DFT results

Within r2SCAN on r2SCAN+rVV10 geometries, a C atom (in C4H13HfN2O; bonded to 3 H and N; C-N 1.47 Å; one of 3 alike) of the adsorbed product of the step O-Hf(C5H5)(NMe2)2* + H2O → O-Hf(NMe2)2(OH)* + CpH (earlier: HfCp(NMe2)3 binds at O-H and loses NMe2 as HNMe2) on α-cristobalite SiO2(101) with 4.9 single silanols per nm² (coverage 0.61 per nm²) (remark: the product may have lower forms) is found to have a Bader atomic charge q(C) in the electronic ground state of 0.33 e, a Bader charge of C with the core hole (hole charge included) of -0.77 e, an adsorbate Bader electron gain in the core-hole state (overstates charge transfer) of 0.10 and a peak-to-peak variation of the initial-state carbon 1s shift among like atoms of 0.11 eV. A C atom (bonded to 2 H and 2 C; one of 2 alike) of intact adsorbed tricarbonyl(1,3-cyclohexadiene)ruthenium on clean Ru(0001) (surface concentration Γ = 0.99 nm⁻²) was studied in r2SCAN on r2SCAN+rVV10 geometries (remark: at best metastable, as a reacted form is lower; a charge-transfer final state, so the main line may lie higher), where its Bader charge of C with the core hole (hole charge included) equals -1.07 e and its adsorbate Bader electron gain in the core-hole state (overstates charge transfer) equals 0.74. A C atom (in C5H9O2; bonded to 2 O and C) of reacted tBuCOOH (split into C5H9O2 (on Hf) and H (on O)) on a-HfO2 (6.7 OH/nm²) (surface concentration Γ = 0.84 nm⁻²) was studied in r2SCAN on r2SCAN+rVV10 geometries (remark: one small patch, and a learned potential made the glass; other products may be lower), where its Bader atomic charge q(C) in the electronic ground state equals 1.62 e. A C atom (bonded to 2 O and C) of intact adsorbed tBuCOOH on Mo(110), with half a layer of O in threefold hollows (2×1) (coverage 0.89 per nm²) was studied in r2SCAN on r2SCAN+rVV10 geometries, where its Bader atomic charge q(C) in the electronic ground state equals 1.52 e, its Bader charge of C with the core hole (hole charge included) equals 0.34 e and its adsorbate Bader electron gain in the core-hole state (overstates charge transfer) equals 0.97. A C atom (bonded to H, 2 C and Mg; C-C 1.41 to 1.42 Å, C-Mg 2.46 Å; one of 2 alike) of intact adsorbed MgCp2 on clean (0001)-oriented α-Al2O3 surface (surface concentration Γ = 0.73 nm⁻²) was studied in r2SCAN on r2SCAN+rVV10 geometries (remark: partly dissociated, with a bond stretched by over 18%), where its Bader atomic charge q(C) in the electronic ground state equals -0.21 e, its Bader charge of C with the core hole (hole charge included) equals -1.29 e, its adsorbate Bader electron gain in the core-hole state (overstates charge transfer) equals 0.12 and its peak-to-peak variation of the initial-state carbon 1s shift among like atoms equals 0.14 eV. A C atom (in C4H12NSi; bonded to 3 H and N; one of 2 alike) of reacted SiMe3(NMe2) (split into C4H12NSi (on Ir and O) and CH3 (on O)) on Ir(111), with a quarter layer of O in fcc hollows (2×2) (coverage 0.98 per nm²) was studied in r2SCAN on r2SCAN+rVV10 geometries (remark: other products may be lower), where its Bader atomic charge q(C) in the electronic ground state equals 0.28 e, its Bader charge of C with the core hole (hole charge included) equals -0.83 e and its adsorbate Bader electron gain in the core-hole state (overstates charge transfer) equals 0.37. A C atom (bonded to 3 H and Ga; one of 3 alike) of intact adsorbed GaMe3 on a-InGaZnO4 (6.9 OH/nm²) (surface concentration Γ = 0.86 nm⁻²) was studied in r2SCAN on r2SCAN+rVV10 geometries (remark: one small patch, and a learned potential made the glass; the surface is metastable, as it has a lower form; at best metastable, as a reacted form is lower), where its Bader atomic charge q(C) in the electronic ground state equals -0.36 e, its Bader charge of C with the core hole (hole charge included) equals -1.20 e, its adsorbate Bader electron gain in the core-hole state (overstates charge transfer) equals 0.09 and its peak-to-peak variation of the initial-state carbon 1s shift among like atoms equals 0.35 eV. A C atom (bonded to 2 H, N and C; C-N 1.46 Å, C-C 1.52 Å) of intact adsorbed SiH3(NEt2) on clean (110) surface of RuAl (surface concentration Γ = 1.00 nm⁻²) was studied in r2SCAN on r2SCAN+rVV10 geometries (remark: at best metastable, as a reacted form is lower), where its Bader atomic charge q(C) in the electronic ground state equals 0.44 e, its Bader charge of C with the core hole (hole charge included) equals -0.72 e and its adsorbate Bader electron gain in the core-hole state (overstates charge transfer) equals 0.38.